Calculated properties

ScU3Cu8Si8 (space group No. 107), +1.5% biaxial strain parallel to (001) by PBEsol -> net magnetic moment μ 0.31 μ_B/atom
BaFePtP2 (space group F222), -4.5% uniaxial strain along [110], other dimensions held by r2SCAN -> net magnetic moment μ 0.00 μ_B/atom
CrMo2C2 (space group No. 166), at the lattice parameters of VMo2C2 by HISS -> net magnetic moment μ 0.36 μ_B/atom
Co2Pt (space group No. 164), +2% biaxial strain parallel to (0001) by WC -> net magnetic moment μ 1.26 μ_B/atom
ordered Hf0.5Ti0.5Au (space group No. 12), +3.6% axial strain along [100] at fixed cross-section by PBEsol (remark: doubtful: it relaxed to a cell whose proportions differ from the given one's by over 8%) -> net magnetic moment μ 0.31 μ_B/atom
Fe2Ni5Zn (space group I4/mmm) by HSE06 -> net magnetic moment μ 1.12 μ_B/atom
K4NiO4 (space group No. 12), at the lattice parameters of Rb4NiO4 by SCAN+rVV10 -> net magnetic moment μ 0.22 μ_B/atom
NbCo2 (space group No. 194), biaxially strained by +1.6% in the (0001) plane, cell otherwise fixed by PBEsol -> net magnetic moment μ 0.35 μ_B/atom
V9W4 (space group R-3m) by r2SCAN -> net magnetic moment μ 0.10 μ_B/atom
Co3AgCu2Au2 (space group No. 160) by WC -> net magnetic moment μ 0.66 μ_B/atom
CoFe3Ni4 (space group P4/mmm) by r2SCAN -> net magnetic moment μ 1.65 μ_B/atom
CsErS2 (space group No. 166) by r2SCAN+SOC -> net magnetic moment μ 0.74 μ_B/atom